Simulation summary

Formula; Case; Theory; Remark; Energy of the final state relative to the neutral dangling bond alone, H2 in the gas and an electron at the conduction edge of 4H-SiC [eV]
silicon dangling bond with three carbon back bonds near the interface between SiO2 and the polar surfaces of 4H-SiC; 0.8 Å into the 4H-SiC from interface 1, the Si face, (0001), of 4H-SiC against SiO2, total charge -1, reaction: Si-H + H in a bond of the channel → bare Si + H2; HSE; "one path at one site in one model; the bonds that change differ from those named; an end point may not be fully relaxed; the path dips below its end; this method missed its lab check"; 0.01